Computed values

Formula & Symmetry & System & Method & Result \\
\hline
YGa3 & P63/mmc & (10-12) surface & r2SCAN & specific surface energy 1.1 J/m² \\
Dy$_{3}$NiSn$_{3}$ & Imm2, No. 44 & - & r2SCAN, with independent particles & imaginary refractive index k of the film at 193 nm 2.26; film RI at 193 nm 1.29 \\